Crystal, Symmetry, System, Method, Remark, Result, experimental value
Mg3ZnO4, R-3m, "nitrogen dopant on an oxygen site (N_O) (next to 6 Mg), 1 in every 36 substituted", DFT-PBE, -, theoretical largest eigenvalue gap in the neighborhood of the Fermi level 2.227 eV; theoretical HOMO-LUMO energy gap ΔEHL 0.341 eV, -
TiMoN(100) surface, I-4m2, 4.2 Å thick film, DFT-r2SCAN, -, DOS within ~0.2 eV of EF 0.522 states/eV per atom, -
SrCl2, Pnnm, "(010) surface, 13.3 Å film", DFT-PBE, -, CBM depth below vacuum 2.41 eV, -
Fe6AsP2, P-6, -, PET-OMat-S (machine-learned potential), -, heat of formation -0.34 eV atom⁻¹, -
GeBiSbTe4, R3m, "sheet, 1 layer", optB88-vdW, doubtful, ionization energy 5.52 eV, -
WMoSe2Te2, Cm, "2D sheet, N = 2 layers", HSE06@PBE, -, theoretical VBM–CBM gap 1.52 eV, -
cuprite cuprous oxide(111) surface, -, 4.9 Å thick film, HSE03, -, theoretical VBM–CBM gap 1.80 eV, bulk Cu2O (Pn-3m): band gap = 2.0 eV (bulk)
HgTiN2, P3m1, -, DFT-PBE, doubtful, hole effective mass mh* harmonically averaged over directions 1.939 m0, -
lead selenide, -, 2D sheet, DFT-PBEsol, -, a-axis length 4.326 Å; b lattice parameter 4.326 Å; ⟨dNN⟩ 2.796 Å; height difference Δz between the highest and lowest atoms 2.853 Å; average bond length from Pb to its 5 closest atoms 3.007 Å, -
SrAlGeH(11-20) surface, P3m1, 6.4 Å thick film, DFT-PBEsol, -, height difference between the highest and lowest nuclei in the film 6.459 Å; separation of the closest pair of atoms 1.669 Å, -
AgAuHg2Te2I2, Pmc21, -, DFT-PBEsol, -, D_calc 7.745 g/cm³; ⟨dNN⟩ 2.721 Å; a-axis length 4.854 Å; b lattice parameter 10.70 Å; c 10.03 Å; average bond length from Ag to its 5 closest atoms 2.833 Å, -
Cr2ICl5, -, 2D sheet, DFT-PBE, doubtful, ionization energy 6.54 eV, -
vacancy-ordered double perovskite Rb2WCl6(111) surface, Fm-3m, 11.4 Å thick film, DFT-PBE, -, DOS within ~0.2 eV of EF 1.251 states/eV per atom, -
Zn2SSe, R3m, -, Stillinger-Weber (force field), -, cell volume per atom 21.4 Å³/atom, -
pseudobrookite-type magnesium dititanate(001) surface, -, 5.1 Å thick film, DFT (LDA), -, ionization energy 6.32 eV, -
rhombohedral germanium telluride(11-20) surface, -, 6.2 Å thick film, HSE06@PBE, -, theoretical lowest direct band-gap energy E_dir 1.045 eV, -
LiAg, -, "thin (10-10)-oriented layer, ~8 Å thick, outermost Li replaced by Zn", DFT-PBE, -, ⟨dNN⟩ 2.729 Å; height difference Δz between the highest and lowest atoms 6.624 Å; nearest-neighbour distance from a substitution site to the rest of the slab 2.692 Å, -
MgCdZn2O4, R3m, "nitrogen dopant on an oxygen site (N_O) (next to 4 Zn), with 6.25% nitrogen and +0.75% equibiaxial strain parallel to (0001) in the ordered crystal's frame", DFT-PBE, -, theoretical largest eigenvalue gap in the neighborhood of the Fermi level 0.289 eV; theoretical HOMO-LUMO energy gap ΔEHL 0.000 eV, -
Mg2ZnO3, P-3m1, "Bi substituting for Zn, 1 in 4", PBE+D3, -, theoretical largest eigenvalue gap in the neighborhood of the Fermi level 2.209 eV; theoretical HOMO-LUMO energy gap ΔEHL 0.000 eV, -
Rb4B4Se9S3, P1, -, DFT-PBEsol, doubtful, electron effective mass 1.05 m0, -
Al2PAs, P3m1, "(11-20) surface, 7.9 Å film", DFT-PBE, -, surface energy per unit area 0.69 J/m2, -
gallium(II) sulfide, -, "neutral sulfur monovacancy (V_S) in a sheet, Ga-rich limit, 36-atom supercell", DFT-PBE, -, ΔEf 1.43 eV, -
lithium thiophosphate(100) surface, I-42m, 13.9 Å thick film, PW91, -, ionization energy 5.48 eV, -
HfZrWN3, Imm2, -, DFT-PBE, -, heat of formation -1.14 eV atom⁻¹, -